Within HSE06, Sn on Hf's site next to interstitial O in monoclinic HfO2 (P21/c) (charge -1, spin 1/2, about C1 symmetry, nucleus: Hf with 8 O at 2.05 to 2.33 Å, 2.18 Å from the atom with the most spin) (remark: this charge is never the stable one; the isotropic part lacks core polarization) is found to have a Hf-177 isotropic HFCC of -21.2 MHz and a ¹⁷⁷Hf dipolar HFC A_dip (A∥ = A_iso + 2A_dip) of -0.67 MHz.